Simulation summary

Formula & Symmetry & Case & Method & Remark & Height of H above the film's highest atom [Å] & Shortest distance from adsorbed H to Co [Å] \\
\hline
cobalt monosilicide & P213, cubic & freestanding 0.76-nm-thick (111)-oriented thin film, top surface Co-terminated (cut 0.71 Å above the next Si layer), bottom surface different, 12 atomic layers, ordered H coverage of 3 nm⁻² on the top surface only & r²SCAN & magnetic here, unlike the bulk, perhaps spuriously & -0.50 & 1.71 \\